First-principles data

ZrO2:Al (Pca2₁, 6.25% cation-site substitution, 1.56% of O sites vacant for charge balance), -3% biaxially strained (001) film, disorder represented by a single Zr30Al2O63 SQS, concerted polarization flip via Pbcm as the oxygens pass between cations from one side of their plane to the other | LDA (remark: the same calculation in r2SCAN+rVV10 missed its lab check; real films switch at far lower fields) | Ec,int from the path's maximum slope, forward direction 14.7 MV/cm | backward intrinsic coercive field (maximum-slope estimate from the switching path) 11.4 MV/cm
clean Ru(0001), C atom (in C9H15Pt; bonded to 2 H and C, and to Ru of the surface) of the adsorbed product of the step Pt(MeCp)Me3 → C9H15Pt* + H* (Pt(MeCp)Me3 dissociates at a C-H bond of the ring's methyl), at a coverage of 0.99/nm² | PBEsol ΔSCF on r²SCAN+rVV10 geometries (remark: not checked against measurements; the product may have lower forms) | core-level C 1s binding-energy shift (relative to C bonded to 3 H and C in gaseous Pt(MeCp)Me3, after adding the adsorbate-free surface's work function) -1.85 eV
acid hydrolysis of the In–Sb bond in the InSb cluster model InCl2(H2O)-SbH2 by aqueous H3O⁺, hydrolysis reaction, 3 additional explicit waters, etchant concentration 1 mol/L | r²SCAN-D4/SMD//B3LYP-D4 (remark: this method missed its lab check; no saddle was found, so a constrained structure stands in for it; includes the metal's uptake of water; the metal may hold too few waters) | ΔG of TS2 vs. separated reactants (In–Sb cleavage, 25 °C) 62.7 kJ/mol
adlayer of dmap on Cu(111), 0.9 nm² cell, dmap: 1-dimethylamino-2-propoxide | RPBE//rev-vdW-DF2 (remark: not checked against measurements) | coverage-dependent average formation energy per adsorbate, θ = 1.1 nm⁻², relative to CH4, H2O, NH3 and H2 in the gas phase 6.39 eV | coverage-dependent average formation energy per adsorbate, θ = 2.2 nm⁻², relative to CH4, H2O, NH3 and H2 in the gas phase 6.51 eV | coverage-dependent average formation energy per adsorbate, θ = 3.3 nm⁻², relative to CH4, H2O, NH3 and H2 in the gas phase 6.84 eV | coverage-dependent average formation energy per adsorbate, θ = 4.4 nm⁻², relative to CH4, H2O, NH3 and H2 in the gas phase 7.08 eV
SiC (silicon carbide) (F-43m, No. 216), antiphase boundary on (110), after in-plane rigid-body translation from the ideal structure, 3% compressive strain normal to the plane, including work against the constant stress | PBEsol on r²SCAN geometries (remark: not checked against measurements) | planar fault energy 2140 mJ/m²
Si(100)-(2×1), with one H on each dimer atom, then modified (H replaced by Cl: 3.4 per nm²), recoil ejection of Cl from the surface, kick along the outward normal to the Cl atom, which has 1 Cl-Si bond to the surface and is outermost, 1.18 nm² cell at 0 K | PBEsol on r²SCAN geometries (remark: the same calculation in r2SCAN missed its lab check on differences between elements' cohesive energies) | ΔE for removal of neutral Cl to infinity (all atoms frozen) 4.38 eV
gaseous PhNO2, name: nitrobenzene | CCSD(T)//ωB97X-D3(BJ) (remark: not checked against measurements) | EA (vertical) 0.45 eV | anion vertical electron detachment energy (VEDE) 1.14 eV
gaseous GaMe2(tBu), name: (tert-butyl)dimethylgallium | r²SCAN-D4//ωB97X-D3(BJ) (remark: this method's mean absolute error is over its lab check's limit) | VIE 8.09 eV